Computed values

| compound | symmetry | case | method | remark | result |
|---|---|---|---|---|---|
| Ni3Si | Pm-3m | randomly placed Ni vacancies, 5.8 per 100 lattice sites, or 8% of the Ni sites | r2SCAN on PBEsol geometries | - | g(EF), electronic density of states per atom at the Fermi level 0.47 states/(eV atom) |
| reaction CNH* → NH* + C* on Si-terminated hexagonal MoSi2(10-11) | - | - | r2SCAN+rVV10//rev-vdW-DF2 | the same calculation in rev-vdW-DF2 missed its lab check | reaction barrier measured from the adsorbed reactant 1.54 eV |
| SiF3N(CH3)2 adsorbed on the Si-terminated C54 TiSi2(111) surface | - | - | rev-vdW-DF2 | - | intramolecular C–N bond length of the adsorbed species 1.47 Å; intramolecular N–Si bond length of the adsorbed species 1.71 Å; maximum Si-F bond length within the adsorbate 1.59 Å |
| amorphous In-Ga-Zn oxide (In:Ga:Zn = 3:1:2) | - | O atom (bonded to 3 In; 3.99 Å from the defect) at an O vacancy (charge 0; the missing O was bonded to 2 In, 1 Ga and 1 Zn; nearest metals Ga at 1.5 Å, In at 1.9 Å, Zn at 2.0 Å, In at 2.6 Å and Ga at 3.0 Å) | HSE06 on r2SCAN geometries | such values missed their lab check; a learned potential made the glass | C_Q (e²qQ/h) of ¹⁷O 4.97 MHz |
| In2O3 (Ia-3) at a substitutional Sn doping level of 1.9×10²¹/cm³ (6.25% of In positions) | - | uncharged dopants in a regular array, each next to 6 oxygen atoms, r2SCAN lattice as before doping, point symmetry -3 at the dopant, SOC ignored | TASK on r2SCAN geometries | the same calculation in HSE06 missed its lab check; another form is close in energy, and other methods may prefer it | calculated energy gap change of the dopant-free host with an equal number of excess electrons in a homogeneous neutralizing background -0.098 eV; optical gap widening in a charged cell of the undoped host with as many extra electrons and a uniform positive background 1.543 eV; electron optical effective mass (undoped host, same electron concentration, jellium background) 0.458 m_0; intraband plasma frequency of the pure host at equal electron doping with a homogeneous neutralizing background 2.40 eV |
| the gas-phase reaction GaMe2(OCH2CF3) → GaMe2 + OCH2CF3 | - | - | ωB97M-V//PBE0-D3(BJ) | not checked against measurements | bond dissociation enthalpy at 298 K 416.7 kJ mol⁻¹; G(products) − G(reactants) at 298 K and 1 bar 362 kJ mol⁻¹; G(products) − G(reactants) at 500 K and 1 bar 322 kJ mol⁻¹; G(products) − G(reactants) at 700 K and 1 bar 282 kJ mol⁻¹ |
| AlH3(N(CH3)3) adsorbed on Al-terminated θ-CuAl2(001) precovered with 15.7 Al per nm² | - | cell cross-section 1.46 nm^2 | optB88-vdW//rev-vdW-DF2 | the same calculation in rev-vdW-DF2 missed its lab check on clean surfaces | binding energy to the surface (negative if bound) -1.11 eV; change in adsorption energy relative to the clean surface (positive = weaker binding) 0.61 eV |
| wz-AlN alloyed with As at an anion fraction of 4.17% | - | supercell of Al48N46As2, σij = 0 for all components | DFT (LDA) | the same calculation in r2SCAN+rVV10 missed its lab check | kt^2 6.7 % |
| reaction TiCpCl3* → TiCl3* + (Cp)* on Al-terminated Al3Ti(110) | - | - | r2SCAN+rVV10//rev-vdW-DF2 | this method puts whole depositions too far uphill; may include the slab's own magnetism | reaction energy with each species adsorbed separately -0.23 eV |
| slab model of the tetragonal HfO2 (001) surface (P42/nmc, free-standing, 6 cation layers) | - | orientation given for a 3.6 × 3.6 × 5.2 Å bulk cell, each surface carrying 1 adsorbed HCl per 25 Å² | LDA on r2SCAN+rVV10 geometries | not checked against measurements | energy of the parent bulk crystal relative to the bulk monoclinic (P21/c) phase 114.6 meV per cation |
| cyclo[C(C(C)(CH3))CCC(CH2)CHCH]_ad + O_ad → cyclo[C(C(C)(CH3))CCC(CH)CHCH]_ad + OH_ad on the (0001) surface of Ru | - | - | optB88-vdW//rev-vdW-DF2 | the same calculation in rev-vdW-DF2 missed its lab check | Ea relative to separately adsorbed reactants 1.64 eV |
| heavily doped GaAs (F-43m) with 1.56% substitution of Ga by Zn ([Zn] = 3.4×10²⁰ cm⁻³) | - | regularly spaced neutral dopants, constrained to the pristine r2SCAN cell, no SO coupling | LAK on r2SCAN geometries | not checked against measurements | VBM shift upon doping, with host-core alignment 0.054 eV; spectral weight retained by the valence band edge 97 %; Zn contribution to the valence band maximum 1.5 %; doping-induced conduction band edge shift (aligned at the host cores) 0.029 eV; Bloch character retained by the conduction band edge 98 %; percentage contribution of zinc to the conduction band minimum (CBM) 0.2 % |
| *CH2N → *CH2 + *N on CoSi2(111) (Si-terminated) | - | - | RPBE//rev-vdW-DF2 | not checked against measurements; the surface itself rearranges | reaction energy with each species adsorbed separately 1.03 eV |
| Si–Si bond oxidation in Si(OH)2F-SiH3 (Si cluster model) by aqueous HO2⁻ | - | 3 extra explicit H2O, [etchant] = 1 M, multistep oxidation pathway | ωB97M-V/SMD//B3LYP-D4 | this method missed its lab check | activation free energy at 25 °C (largest rise from the reactants or any earlier minimum) 37.3 kJ mol⁻¹; log10(k_Eyring/s⁻¹) per bond at 25 °C with 1 mol/L etchant 6.3 |
| a-InGaZnO (In:Ga:Zn = 2:1:1) | - | O atom (bonded to 1 In and 2 Ga at 1.84 to 2.06 Å), pristine, quenched model 3 | r2SCAN with semicore states | such values missed their lab check; a learned potential made the glass | C_Q (e²qQ/h) of ¹⁷O 5.24 MHz |
| single Ru adatom at a close-packed step of fcc Co(100) | - | - | transition-state theory on RPBE | the same calculation in r2SCAN+rVV10 missed its lab check on barriers; the adatom is metastable, as it's lower once it enters or rearranges the surface; the prefactor is assumed, and may be tenfold off | single-path rate of adatom descent at the step via atomic exchange at 25 °C 1.5 s⁻¹; single-path rate of adatom descent at the step via atomic exchange at 100 °C 430 s⁻¹; single-path rate of adatom descent at the step via atomic exchange at 250 °C 280000 s⁻¹; single-path rate of adatom descent at the step via atomic exchange at 400 °C 9.9e+06 s⁻¹ |
| amorphous InGaZnO4 cooled from the melt at 3 K/ps | - | Zn atom (bonded to 4 O; to 5 O without the defect; 2.55 Å from the defect) at an O vacancy holding two H (charge +2; as one H on metal and a hydroxyl; the missing O was bonded to 3 In and 1 Zn; nearest metals In at 2.1 Å, In at 2.1 Å, In at 2.6 Å, Zn at 2.7 Å and Ga at 3.2 Å) | DFT-r2SCAN | such values missed their lab check; a learned potential made the glass | QCC C_Q for Zn-67 25.9 MHz; EFG asymmetry parameter η 0.76 |
| gaseous Si(SiMe3)Cl3 | - | name: trichloro(trimethylsilyl)silane | ωB97M-V//ωB97X-D3(BJ) | - | IP_vert 9.74 eV; adiabatic ionisation energy 8.88 eV |
| the aqueous cleavage of the Zr-O bond of Zr(OH)3-OSi(OH)3 (a cluster model of a silicate of Zr) by HF2⁻ | - | 3 further explicit waters, etchant at 1 mol/L, a path on which the metal first binds the new group | ωB97M-V/SMD//B3LYP-D4 | this method missed its lab check; includes the metal's uptake of water; the metal may hold too few waters; forms with a further bridge, which can be much lower, were left out | electronic energy of the third intermediate relative to the separated reactants (with the bond whole and a new group other than water on the metal) -167.0 kJ/mol; electronic energy change from the isolated reactants to the fourth TS (cleavage of the zirconium–oxygen bond) -149.4 kJ mol⁻¹; ΔEel(separated reactants → product complex) -170.5 kJ mol⁻¹ |
| isolated neutral V–Hg atom pair | - | lowest electronic state found, classical scattering, repulsive part of the potential, vs. center-of-mass energy | scalar-relativistic LDA | not checked against measurements | σMT(E = 100 eV) 4.55 Å²; σMT(E = 300 eV) 2.85 Å²; σMT(E = 1000 eV) 1.59 Å²; σMT(E = 3000 eV) 0.863 Å² |
| amorphous In-Ga-Zn oxide (In:Ga:Zn = 1:2:1) | - | Ga atom (with a share of the trapped electrons; neighbours O at 1.83, 1.86 and 1.89 Å; nearest metal In at 2.70 Å; 4.4 Å from the defect) at interstitial H (charge -1; as a hydroxyl; nearest metals In at 2.6 Å, Ga at 2.6 Å, In at 2.6 Å, Ga at 2.9 Å and Ga at 3.3 Å) | HSE06 ΔSCF on r2SCAN geometries | not checked against measurements; a learned potential made the glass; metals trap two of the electrons, and in HSE06 such forms are almost never as stable as charge +1; includes a lasting rearrangement of the glass; without the cell's charged background, about 0.2 eV higher per unit of positive charge | ΔBE(Ga 2p) relative to the Ga mean in the defect-free film -0.09 eV |
| aqueous cleavage of the Si-O bond of SiH-O at a corner of the cage Si4O6, whose other corners bear H (a cluster model of hydrogen silsesquioxane) by water (helped by H3PO4) | - | 3 additional explicit water molecules, 1 M etchant, associative mechanism | ωB97M-V/C-PCM//B3LYP-D4 | this method missed its lab check; a lower path may exist | activation free energy at 25 °C (largest rise from the reactants or any earlier minimum) 63.2 kJ mol⁻¹; log10(k_Eyring/s⁻¹) per bond at 25 °C with 1 mol/L etchant 1.7 |
| O_i in a supercell of amorphous ZrO2 between TiN(001) electrode slabs | - | electrode side of interface 1, 3.2 Å from the interface, 8.6×10¹³ /cm² | DFT-r2SCAN | one site in one model; the oxide holds a little charge at the Fermi level; only its sign was checked against measurements | ΔΦB,n (> 0 when the effective work function increases) -0.03 eV |
| SiICH2CHCH2* fragmentation step giving CH2CHCH2* + SiI* on a NiSi(111) slab with an Ni/Si mixed termination | - | - | r2SCAN+rVV10//rev-vdW-DF2 | the same calculation in rev-vdW-DF2 missed its lab check; the surface itself rearranges | reaction barrier measured from the adsorbed reactant 1.07 eV |